HSE06 on r2SCAN geometries predicts that an O atom (bonded to 1 In, 1 Ga and 1 Zn at 1.85 to 2.05 Å) in InGaZnO4 (amorphous, low density, 4.75 g/cm³) (defect-free, melt-quenched sample 6) (remark: such values missed their lab check; a learned potential made the glass) has a ¹⁷O NMR quadrupolar coupling parameter C_Q of 5.29 MHz.